Calculated properties

| compound | case | functional | remark | net growth per cycle (GPC) of Pt at 200 °C [atoms/nm²] | net growth per cycle (GPC) of Pt at 300 °C [atoms/nm²] |
|---|---|---|---|---|---|
| two-step (AB) thermal ALD of Pt on single-crystal Pt(111), A = Pt(CH2CHCH2)2, B = O3 | doses: 10 Pa for 2 s then 100 Pa for 10 s, with 5 s purges | a mean-field microkinetic model on RPBE//rev-vdW-DF2 (worse than guessing on published processes) | this model missed its lab check; the precursor already loosens a ligand as it lands; the model has no sink for the precursor's carbon, so any that stays limits growth; saturation is unsure, as dense layers rebuild the surface; etching; that may be false, as this functional puts deposition too far uphill; the outcome rests on a by-product's vapour pressure, which is very unsure; etching may be this functional's error | -21000 | -4.6e+06 |